Simulation summary

| Compound | System | Method | Remark | O 1s XPS binding-energy shift from the element's mean in the defect-free film (26-site average) [eV] | Shift in O 1s core-electron binding energy (ΔCEBE) from the O average of the film without defects, minimum of 26 sites [eV] | ΔBE(O 1s) relative to the O mean in the defect-free film (max of 26 sites) [eV] | Site-averaged oxygen 1s core-electron binding energy shift (ΔCEBE) for the 4 sites bonded to 2 indium and 1 zinc atoms, relative to the oxygen mean in the defect-free film [eV] | Site-averaged oxygen 1s core-electron binding energy shift (ΔCEBE) for the 3 sites bonded to 1 indium and 1 gallium atoms, relative to the oxygen mean in the defect-free film [eV] | avg. ΔBE(O 1s) (3 sites bonded to 1 In + 1 Ga + 1 Zn, vs. mean O BE of the defect-free film) [eV] |
|---|---|---|---|---|---|---|---|---|---|
| amorphous InGaZnO4 (cooled at 3 K/ps) | hydroxyl's O at interstitial H (charge +1) | LAK ΔSCF on r²SCAN geometries | a learned potential made the glass; without the cell's charged background, about 0.2 eV higher per unit of positive charge; some sites include a lasting rearrangement of the glass | 1.40 | 0.85 | 1.93 | 1.67 | 1.30 | 1.27 |